Crystal & Space group & System & Theory & Remark & Result \\
\hline
(010) NaSn$_3$As$_3$ surface & Pmc2$_1$ & - & RPBE & relaxed again to a volume 12% larger than its try's & adsorption energy of H by RPBE 0.76 eV \\
(10$\bar{1}$1) Ba$_3$Co$_{10}$O$_{17}$ surface & R$\bar{3}$m & slab: large & RPBE & - & adsorption energy of H by RPBE -1.20 eV \\
LaBi & Fm-3m & (100) surface & RPBE & - & adsorption energy of H by RPBE 0.69 eV \\
(01$\bar{1}$5) ScTi$_2$N$_2$ surface & R$\bar{3}$m & slab: large & RPBE & - & adsorption energy of H by RPBE -1.25 eV; adsorption energy of OH by RPBE -2.194 eV; adsorption energy of H less that of OH by RPBE 0.95 eV \\